Q: What does r2SCAN give for VP4 (C2/m, No. 12)?
A: The phonon-limited resistivity at 300 K is 16.4 μΩ cm.

Task: estimate the r2SCAN result for PtPdCu6 (P4/mmm).
Answer: phonon-limited resistivity at 300 K 3.3 μΩ cm

Q: What does PBEsol give for zinc-blende SnGe (under biaxial strain of +4.5% in the (001) plane, other dimensions fixed) (remark: doubtful)?
A: The phonon-limited resistivity at 300 K is 21.0 μΩ cm.

Task: estimate the r2SCAN result for V2CSi (Pmn21, No. 31).
Answer: phonon-limited resistivity at 300 K 39.3 μΩ cm

When unstrained Ti2CGe (211 MAX phase, P63/mmc) is measured, the resistivity is 30 μΩ cm (300 K).
Task: estimate the r2SCAN result for Ti2CGe MAX phase (+1% (10-10) biaxial strain).
Answer: phonon-limited resistivity at 300 K 19.8 μΩ cm

Q: What does PBEsol give for Y2ZnAl3 (P63/mmc, No. 194)?
A: The phonon-limited resistivity at 300 K is 35.1 μΩ cm.

Q: What does r2SCAN give for TiNbMoSi6 (P2, No. 3)?
A: The phonon-limited resistivity at 300 K is 32.5 μΩ cm.

Q: What does PBEsol give for SrAuGe3 (I4mm, No. 107) (with the lattice vectors of SrAuSn3) (remark: doubtful)?
A: The phonon-limited resistivity at 300 K is 97.4 μΩ cm.

Task: estimate the PBEsol result for Rh4CuAl5 (P4/mmm).
Answer: phonon-limited resistivity at 300 K 5.9 μΩ cm

Task: estimate the PBEsol result for Ca2Cu3Sn (R-3m).
Answer: phonon-limited resistivity at 300 K 18.6 μΩ cm

Q: What does PBEsol give for ScRu2Ga (Fm-3m, No. 225)?
A: The phonon-limited resistivity at 300 K is 32.4 μΩ cm.

Q: What does r2SCAN give for LaTiC (Pmmn, No. 59)?
A: The phonon-limited resistivity at 300 K is 89.9 μΩ cm.